First-principles data

With r2SCAN meta-GGA, we obtain for orthorhombic K2MgGeO4 [Pca21] a calculated band gap of 4.37 eV.

With r2SCAN meta-GGA, we obtain for trigonal Mn3Ni2Cu [P-3m1] a lead of parallel spins over the best other order of 17 meV per magnetic atom.

With r2SCAN meta-GGA, we obtain for monoclinic Cu2SiS3 a bulk modulus of 88 GPa.

With r2SCAN meta-GGA, we obtain for L12 TaCo3 a formation energy of -0.08 eV per atom.

With r2SCAN meta-GGA, we obtain for trigonal Ba3Mg6Bi5Sb [P-3m1] a bulk modulus of 36 GPa.

Calculations on the (011) surface of TiMoB4 [Immm] with r2SCAN meta-GGA yield a surface energy of 2.07 J/m².

With r2SCAN+DMFT at 600 K with J = 1.1 eV, no U on the anions and a fixed double counting, paramagnetic, from the conductivity under 0.5 eV, we obtain for rhombohedral Mn2NH [R-3m] (j: 1.1, double counting: fixed, bands: r2scan, kelvin: 600, wavelength: 5000) a plasma energy of the conductivity under 0.5 eV by DMFT of 2.93 eV.

With r2SCAN meta-GGA, we obtain for TaVCo2Si2 [Pmc21] a formation energy of -0.60 eV per atom.